Simulation summary

We ran revPBE on a sheet of TaSnS2Se2 (-0.8% biaxial strain in its plane) and found that its vacuum work function is 5.2 eV. When a nanosheet of InAsS4 (+1% biaxial strain in its plane) is calculated with PBE+D3, the vacuum work function is 6.2 eV. When a nanosheet of Pt3Se4Te2 (+2% biaxial strain in its plane) is calculated with GGA-PBEsol, the vacuum work function is 4.9 eV. We ran r2SCAN+SOC on a nanosheet of IrO2 (+0.5% biaxial strain in its plane) and found that its vacuum work function is 6.6 eV. When a nanosheet of GeSc2Te4 is calculated with WC (remark: doubtful: the k-mesh, or the interpolation on it, may be too coarse), the vacuum work function is 5.1 eV. We ran GGA-PBE on a nanosheet of VZrS2Se2 and found that its vacuum work function is 5.6 eV. We ran rSCAN on a nanosheet of TiSTe (+1.5% uniaxial strain in its plane, at right angles to a shortest lattice vector) and found that its vacuum work function is 5.2 eV. When a nanosheet of TaMoSe4 is calculated with GGA-PBEsol, the vacuum work function is 5.5 eV. When a nanosheet of PbGeS2Se2 is calculated with HSE (remark: doubtful: this k-mesh is coarse for a metal), the vacuum work function is 5.8 eV. When a nanosheet of Fe2PCl is calculated with GGA-PBEsol (remark: doubtful: the cell's symmetry or starting geometry may have kept it from a lower structure), the vacuum work function is 5.4 eV. When a nanosheet of VAsBr is calculated with GGA-PBE (remark: doubtful), the vacuum work function is 4.6 eV. When a sheet of GeSb2Se4 is calculated with LDA (remark: doubtful), the vacuum work function is 5.8 eV. We ran GGA-PBEsol on a nanosheet of ZrTe2 and found that its vacuum work function is 4.9 eV. We ran optB86b-vdW on a sheet of Sn2WCrS8 (remark: doubtful) and found that its vacuum work function is 3.9 eV. We ran GGA-PBEsol on a nanosheet of FeI2 and found that its vacuum work function is 4.8 eV. We ran MS2 on a nanosheet of TiSnSe2Te2 (remark: doubtful) and found that its vacuum work function is 5.5 eV. When a sheet of MnBiGaTe4 (on the lattice of MnBiInTe4) is calculated with GGA-PBE (remark: doubtful), the vacuum work function is 4.9 eV. When a nanosheet of SnTiS2Se2 is calculated with rSCAN (remark: doubtful), the vacuum work function is 6.2 eV. When a nanosheet of WHfS3Se (on the lattice of WMoS3Se) is calculated with GGA-PBEsol (remark: doubtful), the vacuum work function is 5.9 eV. We ran GGA-PBE on a sheet of GeTe2 and found that its vacuum work function is 4.3 eV. We ran GGA-PBEsol on a nanosheet of TiMoTe4 (-2% uniaxial strain along a shortest lattice vector) (remark: doubtful) and found that its vacuum work function is 5.0 eV. When a nanosheet of IrRuCl6 (+2% uniaxial strain along a shortest lattice vector) is calculated with GGA-PBE, the vacuum work function is 5.9 eV. When a nanosheet of GeSb2Te4 (+2% biaxial strain in its plane) is calculated with PBEsol+SOC (remark: doubtful), the vacuum work function is 4.6 eV. We ran LDA on a nanosheet of MnFeSSe (+2.4% uniaxial strain in its plane, at right angles to a shortest lattice vector, other dimensions held) (remark: doubtful) and found that its vacuum work function is 4.7 eV. We ran HSEsol on a nanosheet of TiTe2 (remark: doubtful: this k-mesh is coarse for a metal) and found that its vacuum work function is 4.9 eV. When a sheet of NbSSe (+1.5% biaxial strain in its plane) is calculated with r²SCAN (remark: doubtful), the vacuum work function is 5.8 eV. When a nanosheet of ordered Hf0.5Ti0.5SeTe (+1.5% uniaxial strain along a shortest lattice vector, other dimensions held) is calculated with GGA-PBE (remark: doubtful), the vacuum work function is 4.8 eV. We ran LDA on a nanosheet of TiS2 and found that its vacuum work function is 5.9 eV. When a nanosheet of TaW2S5Se is calculated with optB88-vdW (remark: doubtful), the vacuum work function is 5.8 eV. When a nanosheet of GaAs is calculated with PBE+D3 (remark: doubtful), the vacuum work function is 5.3 eV. When a sheet of ReTe2 is calculated with revPBE, the vacuum work function is 3.8 eV. When a sheet of HfZrNb2Se8 (on the lattice of HfZrTi2Se8) is calculated with LDA, the vacuum work function is 5.3 eV.